Q: What does strained cells' levels (r2SCAN, without spin-orbit coupling) give for YBiO4 (P2/c, no. 13)?
A: The holes' deformation potential is 1.5 eV.

Task: estimate the r2SCAN+rVV10 result for ordered Ge0.75Si0.25S2 (P-42m, no. 111).
Answer: magnetic moment 0.0 μB/atom